Task: estimate the optB88-vdW//rev-vdW-DF2 result for the surface reaction NH₃* → NH₂* + H* on the (0001) face of ruthenium at an initial methylcyclopentadienyl (MeCp) coverage of 1.9 nm⁻² (lateral cell area: 1.59 nm²) (remark: the same calculation in rev-vdW-DF2 missed its lab check on clean surfaces' barriers; the clean surface's cell may differ in width).
Answer: coverage-induced shift of the transition-state energy from its clean-surface value, both relative to the gas phase 0.14 eV